DFT results

We ran HSE on the (1 0 0) surface of CaNiO3 (space group I4/mcm) (7.6 Å film) (remark: doubtful: it includes the strain energy of another functional's geometry) and found that its specific surface energy is 0.79 J/m^2. We ran GGA-PBEsol on the (11-20) surface of Sc4Au3In (space group R-3m) (4.8 Å film) and found that its specific surface energy is 1.21 J/m^2.